DFT results

Al$_6$TaTi (P4/mmm) by GGA-PBE → magnetic moment 0.00 μB/atom
V$_2$LiF$_7$ (P$\bar{1}$) by r2SCAN+rVV10 (remark: the magnetic order is undecided) → magnetic moment 0.40 μB/atom
MnGdSi (P4/nmm) by GGA-PBE → magnetic moment 1.78 μB/atom [experiment: saturation moment per atom = 1.7 μB (PbFCl type, 77 K, magnetisation)]
Mg2BeN2 (Ibam) by r²SCAN → magnetic moment 0.00 μB/atom
NiTa$_4$ (I4/m) by GGA-PBE → magnetic moment 0.00 μB/atom
RuP$_4$H$_4$ (C2/c) by r²SCAN → magnetic moment 0.00 μB/atom
Nb$_7$B$_4$C$_4$ (Immm) by r²SCAN → magnetic moment 0.00 μB/atom
AuSrBaCl$_2$F$_3$ (Cmme) by r²SCAN → magnetic moment 0.00 μB/atom
Bi$_2$AlLa$_3$Ca$_3$ (P$\bar{6}$2m) by r²SCAN → magnetic moment 0.42 μB/atom
ZrAgCl$_7$ (C2/m) by r2SCAN+rVV10 → magnetic moment 0.00 μB/atom
Sb5As3O12 (P1) by GGA-PBE → magnetic moment 0.00 μB/atom
EuLa$_3$O$_4$Se$_2$ (Pm) by r²SCAN (remark: the magnetic order is undecided) → magnetic moment 0.60 μB/atom
HfWO5 (C2/c) by GGA-PBE → magnetic moment 0.00 μB/atom
Ca$_3$SbCl$_3$ (Pm$\bar{3}$m) by r2SCAN+rVV10 → magnetic moment 0.00 μB/atom
MgBaSiS$_4$ (Ama2) by r2SCAN+rVV10 → magnetic moment 0.00 μB/atom
MnMgGe (P$\bar{6}$2m) by r²SCAN → magnetic moment 0.00 μB/atom